Calculations on Cd substituting for Cu (next to 3 Al, 3 Co, 1 Cu and 4 Hf) in Hf2CoCu3Al2 (space group P3m1) (1 in 12) with SOGGA11 yield an energy of substitution of 1.1 eV. Calculations on a cobalt-for-rhodium substitution (CoRh) in Cr-Rh compound CrRh (space group #123) (1 out of 16) with r2SCAN meta-GGA yield an energy of substitution of 0.5 eV.